DFT results

CaSc2Si2 (P4/mbm) | r²SCAN | mass per unit volume 2.93 g/cm³ | decomposition energy (negative if stable) 193 meV per atom | energy of cohesion 4.45 eV/atom | N(EF) 0.57 per eV per atom
Ca4Ga5As (P21/m) | r²SCAN | mass per unit volume 4.27 g/cm³ | decomposition energy (negative if stable) 37 meV per atom | energy of cohesion 3.30 eV/atom | N(EF) 0.08 per eV per atom
ordered Cd0.4Zn0.6O (Cmc21) | r²SCAN | mass per unit volume 6.54 g/cm³ | decomposition energy (negative if stable) 60 meV per atom | energy of cohesion 3.50 eV/atom
NaCl-type chromium(II) selenide | r²SCAN | mass per unit volume 5.78 g/cm³ | decomposition energy (negative if stable) 29 meV per atom | energy of cohesion 3.70 eV/atom | N(EF) 0.39 per eV per atom [experimental value: CrSe (hexagonal, P63/mmc): density 6.1 g/cm³ (298 K)]
La4Ti2TcO12 (R-3) | r2SCAN+U | mass per unit volume 6.58 g/cm³ | decomposition energy (negative if stable) 4 meV per atom
Fe4AlGeO8 (Cm) | r²SCAN | mass per unit volume 5.14 g/cm³ | decomposition energy (negative if stable) 58 meV per atom | energy of cohesion 5.35 eV/atom
ErYO2(SeO4) (Cc) | r2SCAN+rVV10 | mass per unit volume 6.25 g/cm³ | decomposition energy (negative if stable) 47 meV per atom
Ti2SiO6 (P42/mcm) | r²SCAN | mass per unit volume 2.81 g/cm³ | decomposition energy (negative if stable) 187 meV per atom | energy of cohesion 6.49 eV/atom
Ba2AgAu6 (P31m) | r²SCAN | mass per unit volume 11.56 g/cm³ | decomposition energy (negative if stable) 41 meV per atom | energy of cohesion 3.59 eV/atom | N(EF) 0.28 per eV per atom
Zr2Be2SiB (P-62m) | r²SCAN | mass per unit volume 5.02 g/cm³ | decomposition energy (negative if stable) 52 meV per atom | energy of cohesion 5.66 eV/atom | N(EF) 0.28 per eV per atom
CrNbWO6 (P42nm) | r2SCAN+U | mass per unit volume 7.16 g/cm³
LaZrO2 (P2/c) | r²SCAN | mass per unit volume 6.08 g/cm³ | decomposition energy (negative if stable) 111 meV per atom | energy of cohesion 6.76 eV/atom | N(EF) 0.23 per eV per atom
Mn23B6 (Fm-3m) | r²SCAN | mass per unit volume 6.76 g/cm³ | decomposition energy (negative if stable) 41 meV per atom | energy of cohesion 3.99 eV/atom | N(EF) 0.57 per eV per atom
BiAuO(SO4) (C2/c) | r2SCAN+rVV10 | mass per unit volume 6.75 g/cm³ | decomposition energy (negative if stable) 128 meV per atom | energy of cohesion 4.10 eV/atom
YCoTiI7 (C2/m) | r2SCAN+U+rVV10 | mass per unit volume 4.73 g/cm³ | decomposition energy (negative if stable) 55 meV per atom
YNbF6 (R-3m) | r²SCAN | mass per unit volume 3.70 g/cm³ | decomposition energy (negative if stable) 125 meV per atom | energy of cohesion 5.65 eV/atom
ZnHfN2 (I-42d), spin-unpolarized | r²SCAN | mass per unit volume 8.40 g/cm³ | energy of cohesion 5.44 eV/atom
Sc2Si2N4Se (P21) | r2SCAN+rVV10 | mass per unit volume 4.06 g/cm³ | decomposition energy (negative if stable) 187 meV per atom | energy of cohesion 5.98 eV/atom
CoPt4Be3 (I4/mmm) | r²SCAN | mass per unit volume 14.92 g/cm³ | energy of cohesion 5.38 eV/atom | N(EF) 0.228 per eV per atom
Te4S2 (C2/m) | r2SCAN+rVV10 | mass per unit volume 5.01 g/cm³ | decomposition energy (negative if stable) 73 meV per atom | energy of cohesion 2.62 eV/atom
Zn2GeN2 (P21) | r²SCAN | mass per unit volume 6.30 g/cm³ | decomposition energy (negative if stable) 57 meV per atom | energy of cohesion 3.49 eV/atom | N(EF) 0.05 per eV per atom
CoGeNS2 (C2/m) | r2SCAN+rVV10 | mass per unit volume 4.96 g/cm³ | decomposition energy (negative if stable) 201 meV per atom | energy of cohesion 4.21 eV/atom
tin(IV) selenide (SnSe2) (Pa-3), spin-unpolarized | r2SCAN+rVV10 | mass per unit volume 5.27 g/cm³ | energy of cohesion 3.18 eV/atom | N(EF) 0.091 per eV per atom [experimental value: SnSe2 (P-3m1): cohesive energy 3.03 eV per atom (heats of formation); SnSe2 (trigonal, P-3m1): density 6.01 g/cm³]
Tm2Cr2O7 (P21) | r2SCAN+U | mass per unit volume 6.61 g/cm³ | decomposition energy (negative if stable) 86 meV per atom
strontium orthosilicate (Sr2SiO4) (I4/mmm) | r²SCAN | mass per unit volume 5.28 g/cm³ | decomposition energy (negative if stable) 232 meV per atom | energy of cohesion 5.87 eV/atom [experimental value: Sr2SiO4 (phase not stated): density 4.5 g/cm³]
LuSc3O6 (Ia-3) | r²SCAN | mass per unit volume 5.44 g/cm³ | decomposition energy (negative if stable) 17 meV per atom | energy of cohesion 7.19 eV/atom
CaRu2Se5 (Pmn21) | r²SCAN | mass per unit volume 6.51 g/cm³ | decomposition energy (negative if stable) 222 meV per atom | energy of cohesion 4.17 eV/atom
NdPd2Sb (P21/c), spin-unpolarized | r2SCAN+rVV10 | mass per unit volume 9.43 g/cm³ | N(EF) 0.171 per eV per atom
Ga2RuO7 (Pa-3) | r2SCAN+rVV10 | mass per unit volume 4.42 g/cm³ | decomposition energy (negative if stable) 419 meV per atom | energy of cohesion 4.31 eV/atom
krypton difluoride (KrF2) (P21/c) | r2SCAN+rVV10 | mass per unit volume 3.88 g/cm³ | energy of cohesion 0.74 eV/atom [experimental value: KrF2 (solid): density 3.24 g/cm³ (tetragonal, calculated from lattice constants, X-ray)]
VCr3Ni3 (Pm), spin-unpolarized | r²SCAN | mass per unit volume 8.17 g/cm³ | energy of cohesion 4.09 eV/atom | N(EF) 0.853 per eV per atom
BaHfSnTe5 (Pmc21) | r²SCAN | mass per unit volume 6.10 g/cm³ | decomposition energy (negative if stable) 91 meV per atom | energy of cohesion 3.78 eV/atom